First-principles data

Sr7Al4Sn9 in Fmm2 by r2SCAN -> calculated band gap 0.00 eV
Se3 Y1 Zr1 in No. 5 by HSE06 -> calculated band gap 0.00 eV
Ba1 Cd2 H8 K2 in No. 166 by HSE06 -> calculated band gap 4.41 eV
O6 Ra2 Te1 Zn1 in No. 225 by HSE06 -> calculated band gap 2.24 eV